- β-ZrF4(100) with one added ZrF4 unit, reaction Zr* + 4 F* + 3 C2H6(g) → ZrF(C2H5)3(g) + 3 HF(g) at the added Zr atom (originally bonded to 6 F), 1.54 nm² cell: ωB97M-V//r2SCAN+rVV10 (remark: r2SCAN+rVV10 missed its lab check on which materials etch) net reaction energy per atom removed 9.56 eV
- reaction MoH2(Cp)* → MoH(Cp)* + H* on Mo(321): rev-vdW-DF2 (remark: the barrier may be far too high, as the path may not begin at the reactant's lowest pose) breaking Mo-H bond distance at the TS 2.48 Å, ν_imag of the transition state (magnitude, slab frozen) 371 cm⁻¹, total net Bader charge of the adsorbed species in the TS geometry -0.78 e, change in forward activation energy on including zero-point energy 0.06 eV
- the reaction CH3CCHCCH2* → CH3CCH* + CH2C* on Al/Rh-terminated RhAl(110): harmonic transition-state theory on RPBE//rev-vdW-DF2 (remark: the barrier may be too low, as DFT didn't follow the whole path) log10 of the rate constant of the forward reaction in s⁻¹ at 200 °C 1.5, log10 of the rate constant of the forward reaction in s⁻¹ at 300 °C 3.6, log10 of the rate constant of the forward reaction in s⁻¹ at 400 °C 5.1, log10 of the reverse reaction rate per site in s⁻¹ at unit coverages and 300 °C 2.8
- (0001)-oriented wurtzite GaN between short-circuited carbon-terminated TiC(111) electrodes, monodomain film 8 cation layers thick, rock-salt-type TiC strained into registry with it: r2SCAN+rVV10 (remark: not checked against measurements) lower principal epitaxial strain of the electrode on the film (tensile positive) 4.2 %, major principal strain imposed on the electrode to fit the film (positive in tension) 4.2 %
- platinum germanide (Pt3Ge) (I4/mcm, no. 140), r2SCAN-relaxed structure: HSE06 + Boltzmann transport with a constant mean free path (remark: not checked against measurements; the lattice has imaginary phonons at 295 K in one or more functionals) orbital magnetoresistance with the field perpendicular to the current (three-axis average, field × mean free path = 100 T nm) 4.6 %, orbital magnetoresistance with the field perpendicular to the current (three-axis average, field × mean free path = 1000 T nm) 150 %, orbital magnetoresistance with field parallel to current (average of three axes, B times mean free path = 100 T nm) 1.2 %, orbital magnetoresistance with field parallel to current (average of three axes, B times mean free path = 1000 T nm) 13 %
- m-HfO2, Cu_Hf defect, chemical potentials referenced to the elemental phases: HSE06 (remark: a hybrid suits this metal reservoir poorly; not checked against measurements) formation energy E_f of the defect with charge -2 for a Fermi level at the top of the valence band 14.96 eV, formation energy E_f of the defect with charge -3 for a Fermi level at the top of the valence band 19.35 eV
- amorphous In-Ga-Zn oxide (In:Ga:Zn = 2:3:1), Ga atom (bonded to 4 O; to 5 O without the defect; 1.99 Å from the defect) at an O vacancy (charge 0; the missing O was bonded to 1 In and 3 Ga; nearest metals In at 1.8 Å, Ga at 2.0 Å, Ga at 2.3 Å, Ga at 2.3 Å and Zn at 3.5 Å): HSE06 on r2SCAN geometries (remark: such values missed their lab check; a learned potential made the glass) ⁷¹Ga C_Q -26.6 MHz
- Zr(NEtMe)4 adsorbed on bare NiSi(010), in the setting Pnma, whose b is the shortest axis, non-dissociative adsorption, θ = 0.44 nm⁻²: rev-vdW-DF2 (remark: not checked against measurements; partly dissociated, with a bond stretched by over 18%; the thin slab distorts; the surface is metastable, as it has a lower form) adsorption energy (negative if bound) -3.06 eV
- a single Ni adatom at an A step (with a square microfacet) of Ru(0001): transition-state theory on RPBE with PBEsol's prefactor (remark: the same calculation in r2SCAN+rVV10 missed its lab check on barriers; the prefactor is assumed, and may be tenfold off) interlayer mass-transport rate per path, exchange mechanism, downward, at 25 °C 0.036 s⁻¹, interlayer mass-transport rate per path, exchange mechanism, downward, at 100 °C 23 s⁻¹, interlayer mass-transport rate per path, exchange mechanism, downward, at 250 °C 37000 s⁻¹, interlayer mass-transport rate per path, exchange mechanism, downward, at 400 °C 2.2e+06 s⁻¹
- OH-functionalized amorphous SiO2 (4.1 groups/nm²), reaction O-H* + InMe3 → O-InMe2* + CH4 (first ligand exchange), in-plane supercell area of 1.45 nm²: rev-vdW-DF2//r2SCAN+rVV10 (remark: r2SCAN+rVV10 missed its lab check on barriers; one patch of a glass that a learned potential made) activation energy Ea measured from the adsorbed state 0.13 eV, E(TS) − E(separated reactants) -0.55 eV, reverse energy barrier from the product state before desorption 1.38 eV
- aqueous-phase HF attack on a Ge(GeH3)2(OH)–H cluster representing germanium with cleavage of the Ge–H bond, 3 more waters included explicitly, 1 mol dm⁻³ etchant, proceeds directly with no adduct: r2SCAN-D4/SMD//B3LYP-D4 (remark: this method missed its lab check) Gibbs energy change ΔG for forming the prereaction complex from the separated reactants at 25 °C 16.0 kJ/mol, Gibbs free energy of activation for Ge–F bond formation, Ge–H bond cleavage and H transfer at 25 °C relative to the separated reactants 102.8 kJ/mol, free energy of the product complex with respect to the isolated reactants at 25 °C -9.9 kJ/mol
- pristine W(110), Si atom (in C3H7Si; bonded to C, and to 4 W of the surface) of reacted Si(nPr)Cl3 (split into C3H7Si (on W) and 3 × Cl (on W)), at a coverage of 0.88/nm²: r2SCAN ΔSCF on r2SCAN+rVV10 geometries (remark: its lab check passed, but had no case like this; other products may be lower) Fermi-referenced Si 2p3/2 XPS binding energy calibrated to a single measured peak 98.65 eV
- the gas-phase dissociative ionization e⁻ + PH(tBu) → P(tBu) + H⁺ + 2 e⁻: B2GP-PLYP-D3(BJ)//ωB97X-D3(BJ) (remark: not checked against measurements) thermodynamic threshold energy at 0 K 16.73 eV
- Ce(H2PO4)(OH)(H2O)6²⁺ (aq), dodecahedral, singlet, ligand bound by 1 phosphoryl O, protonated at phosphoryl O ×2; ligand, in any protonation state: phosphate: ωB97M-V/SMD//B3LYP-D4 with 12 explicit outer waters total IAO charge of the explicit outer hydration shell 0.73 e
- freestanding Hf0.5Zr0.5O2 membrane with (112) faces and 12 cation layers, derived from the tetragonal P42/nmc polymorph, indices defined for lattice constants 3.6, 3.6, 5.2 Å, hafnium and zirconium occupying alternate planes, nothing adsorbed: r2SCAN+rVV10 (remark: not checked against measurements; it may have no barrier to the lower form; only metastable) average surface M–O_2c bond length 2.02 Å, average Bader charge of 2-fold coordinated surface O -1.25 e, average surface M–O_3c bond length 2.11 Å, average Bader charge of 3-fold coordinated surface O -1.31 e
- indium gallium zinc oxide (InGaZnO4) (P2/m, no. 10), Si_Ga-Si_Ga, Ga and Zn ordered in rows, charge +2, Ci but nearly C2h symmetry, local vibrational mode: the 8th highest of 8: r2SCAN (remark: its lab check passed, but had no case like this) harmonic frequency shift Δω of the defect with a ³⁰Si–³⁰Si pair relative to ²⁸Si–²⁸Si -4.0 cm⁻¹
- gaseous NEtMe, name: ethylmethylaminyl radical: r2SCAN-D4//ωB97X-D3(BJ) (remark: not checked against measurements) ionisation energy (vertical) 9.18 eV, adiabatic ionisation potential (AIP) for forming the rearranged cation 5.37 eV, vertical electron affinity 0.28 eV, vertical electron detachment energy of the anion 0.55 eV
- gas-phase ion-pair formation e⁻ + ScEtCl2 → ScCl2⁻ + C2H5⁺ + e⁻: B2GP-PLYP-D3(BJ)//ωB97X-D3(BJ) (remark: not checked against measurements) thermodynamic threshold energy at 0 K 9.47 eV
- Ta(NH)Br2* → TaBr2* + NH* on the N-terminated ε-TaN(10-11) surface: harmonic transition-state theory on RPBE//rev-vdW-DF2 (remark: the saddle has no imaginary mode on a rigid slab) log10 of the rate constant of the forward reaction in s⁻¹ at 200 °C 1.3, log10 of the rate constant of the forward reaction in s⁻¹ at 300 °C 3.2, log10 of the rate constant of the forward reaction in s⁻¹ at 400 °C 4.6, log10 of the reverse reaction rate per site in s⁻¹ at unit coverages and 300 °C 7.4
- diamond cubic Si (Fd-3m, no. 227), Va_Si defect, charge +1, spin 1/2, about D2d symmetry, nucleus: Si with 4 Si at 2.35 to 2.39 Å, 3.9 Å from the atom with the most spin, mean of 8 alike: HSE06 (remark: the ground state is unsure; may not be the lowest state of this charge; not fully relaxed; not the lowest state that a search found) net unpaired spin inside the atomic Voronoi polyhedron 0.015 electrons, Ns↑ − Ns↓ in the atom's PAW sphere 0.001 electrons, site-projected net spin of p character (PAW sphere) 0.006 electrons
- C2H6(a) → 2 CH3(a) over the Al/Co-terminated CoAl(110) facet: harmonic transition-state theory on RPBE//rev-vdW-DF2 (remark: only an estimate, as no saddle converged; the reactant is unbound in this method, so this means little) log10 of the rate constant of the forward reaction in s⁻¹ at 200 °C -17.3, log10 of the rate constant of the forward reaction in s⁻¹ at 300 °C -12.4, log10 of the rate constant of the forward reaction in s⁻¹ at 400 °C -8.8
- CH3NC(CH3)O(a) → CH3C(O)NCH2(a) + H(a) on the Ni(111) facet: harmonic transition-state theory on r2SCAN+rVV10//rev-vdW-DF2 (remark: the same calculation in rev-vdW-DF2 missed its lab check on barriers) log10 of the rate constant of the forward reaction in s⁻¹ at 200 °C 6.8, log10 of the rate constant of the forward reaction in s⁻¹ at 300 °C 7.8, log10 of the rate constant of the forward reaction in s⁻¹ at 400 °C 8.4, log10 of the reverse reaction rate per site in s⁻¹ at unit coverages and 300 °C 7.0
- zirconium copper germanide (Zr2CuGe4) (Cmcm, no. 63), structure optimized with r2SCAN, axes chosen so that b > a > c: r2SCAN + spin-orbit coupling + Boltzmann transport with a constant mean free path (remark: not checked against measurements) orbital magnetoresistance with the field perpendicular to the current (three-axis average, field × mean free path = 100 T nm) 3.4 %, orbital magnetoresistance with the field perpendicular to the current (three-axis average, field × mean free path = 1000 T nm) 75 %, orbital magnetoresistance with field parallel to current (average of three axes, B times mean free path = 100 T nm) 1.5 %, orbital magnetoresistance with field parallel to current (average of three axes, B times mean free path = 1000 T nm) 20 %
- gas-phase reaction Hf(NEt2)4 → Hf(NHEt)(NEt2)3 + C2H4: ωB97M-V//PBE0-D3(BJ) (remark: not checked against measurements) ΔH_rxn at 298 K 72.3 kJ/mol, Gibbs free energy change of the reaction at 298 K and 1 bar 23 kJ/mol, Gibbs free energy change of the reaction at 500 K and 1 bar -12 kJ/mol, Gibbs free energy change of the reaction at 700 K and 1 bar -46 kJ/mol